DFT results

Compound & Space group & Case & Functional & Electronic DOS in a window of about ±0.2 eV centered on the Fermi energy [states/eV per atom] \\
\hline
Sr3RhIn3Sn2 & P-62m & - & DFT-PBEsol & 0.643 \\
La6PtZn5 (010) surface & Cmmm & 7.8 Å thick film & DFT-PBEsol & 1.055 \\